First-principles data

Calculations on orthorhombic NbMnAuSnSi (space group Pmc2$_1$) with r2SCAN meta-GGA yield a density of 9.35 g/cm³, an energy above competing phases of 139 meV/atom, a cohesive energy of 4.48 eV/atom and a states at Fermi level of 0.42 per eV per atom. With r2SCAN meta-GGA, we obtain for AlBN2 (space group P21) a density of 2.94 g/cm³, an energy above competing phases of 72 meV/atom and a cohesive energy of 6.27 eV/atom. With r2SCAN meta-GGA, we obtain for orthorhombic Cu$_9$Ta$_{16}$O$_{48}$ (space group Fmmm) a density of 8.24 g/cm³, an energy above competing phases of 4 meV/atom, a cohesive energy of 6.63 eV/atom and a states at Fermi level of 0.20 per eV per atom. With r²SCAN+U, we obtain for CoIrO3 (space group Pmn21) a density of 8.99 g/cm³, an energy above competing phases of 35 meV/atom and a states at Fermi level of 0.33 per eV per atom. With r²SCAN+rVV10, we obtain for triclinic MnCu$_4$C$_2$S$_2$ (space group P1) a density of 5.11 g/cm³, an energy above competing phases of 75 meV/atom, a cohesive energy of 4.86 eV/atom and a states at Fermi level of 0.12 per eV per atom. With r²SCAN+D4, we obtain for trigonal VTe$_2$ (space group P$\bar{3}$m1) a density of 6.48 g/cm³, an energy above competing phases of 100 meV/atom and a states at Fermi level of 0.48 per eV per atom. Calculations on AgSbSe (space group P-1) with r²SCAN+rVV10 yield a density of 6.43 g/cm³, an energy above competing phases of 77 meV/atom, a cohesive energy of 2.97 eV/atom and a states at Fermi level of 0.01 per eV per atom. With r2SCAN meta-GGA, we obtain for monoclinic LaRuSiO$_5$ (space group P2$_1$/c) a density of 5.65 g/cm³, an energy above competing phases of 164 meV/atom and a cohesive energy of 6.21 eV/atom.